First-principles data

α-cristobalite SiO2(101) surface with 4.9 single silanol groups per nm², C atom (in C3H8AlO2; bonded to H, O and 2 C) of the adsorbed product of the step O-AlMe(OiPr)* + H2O → O-Al(OH)(OiPr)* + CH4 (earlier: AlMe2(OiPr) monomer binds at O-H and loses Me as CH4), adsorbed at an areal density of 0.61/nm²
functional: HSE06 ΔSCF on r²SCAN+rVV10 geometries
remark: its lab check passed, but had no case like this; the product may have lower forms
C 1s XPS peak position on a binding-energy scale zeroed at the adsorbate-free surface's vacuum level and calibrated with one measured line: 291.77 eV

amorphous InGaO_x (In/Ga = 3/1), O atom (of a hydroxyl; neighbours In at 2.18 Å (which has 5 O), In at 2.25 Å (5 O), In at 2.29 Å (6 O); H at 1.007 Å; 1.01 Å from the defect) at interstitial H (charge +1; as a hydroxyl; nearest metals In at 2.5 Å, In at 2.7 Å, In at 2.7 Å, Ga at 2.8 Å and Ga at 2.9 Å)
functional: LAK ΔSCF on r²SCAN geometries
remark: a learned potential made the glass; includes a lasting rearrangement of the glass; without the cell's charged background, about 0.2 eV higher per unit of positive charge
O 1s core-level binding energy shift relative to the O average in the defect-free film: 1.85 eV

amorphous MoO3 slab model of molybdenum native oxide with 4.1 OH/nm² compared to an amorphous HfO2 slab with 6.7 OH/nm², initial uptake of MoO2Cl2 after the inhibitor butylphosphonic acid (100 Pa; a full layer wherever it stays), at 10 Pa precursor
functional: transition-state theory on optB88-vdW//r²SCAN+rVV10 (no better than guessing on published processes)
remark: r2SCAN+rVV10 missed its lab check on sticking probabilities; first steps on ideal surfaces, not a film's selectivity; one patch of a glass that a learned potential made; this approach missed its lab check on selectivity; uptake on HfO2 is rough; uptake on oxidised Mo is rough
log₁₀ of the uptake-rate ratio of oxidized Mo to HfO2 at 250 °C: 2.6
log₁₀ of the uptake-rate ratio of oxidized Mo to HfO2 at 400 °C: 1.9
log₁₀ of the uptake-rate ratio of oxidized Mo to HfO2 at 550 °C: 1.5

the gas-phase dissociative electron attachment e⁻ + ReO2F → ReOF⁻ + O
functional: CCSD(T)//ωB97X-D3(BJ)
remark: not checked against measurements; some of this molecule's thresholds have a large triples correction
thermochemical threshold Eth(0 K): 4.64 eV

the reaction SiHCH3* → CH3* + SiH* on Si/Ti-terminated C54-TiSi2(131) (axes a < b < c)
functional: r²SCAN+rVV10//rev-vdW-DF2
remark: the same calculation in rev-vdW-DF2 missed its lab check
barrier height from the adsorbed reactant to the transition state: 0.83 eV

amorphous InGaZnO_x (In/Ga/Zn molar ratio 4/1/1), O atom (of those within 4 Å) whose 1s level changes most at interstitial H (charge -1)
functional: LAK ΔSCF on r²SCAN geometries
remark: not checked against measurements; a learned potential made the glass; some sites aren't minima in HSE06; some sites include a lasting rearrangement of the glass; most sites probably have a lower form
O 1s XPS BE shift variability between sites (1 SD, n = 16): 0.40 eV

gas-phase reaction AlMe3(NMe3) → AlMe3 + NMe3
functional: a collision-limit estimate on ωB97M(2)//PBE0-D3(BJ)
remark: not checked against measurements
upper limit of log10 k∞ (k∞ in s⁻¹) at 200 °C: 6.1
upper limit of log10 k∞ (k∞ in s⁻¹) at 300 °C: 8.3
upper limit of log10 k∞ (k∞ in s⁻¹) at 400 °C: 9.7

Al adatom on Al/Cu-terminated D513 Cu2Al3(11-20), unreconstructed surface
functional: RPBE
remark: the same calculation in r2SCAN missed its lab check on pure metals' adatoms; this ideal face wouldn't be stable in equilibrium
migration energy along [001]: 0.45 eV
barrier height for migration crosswise to [001]: 1.18 eV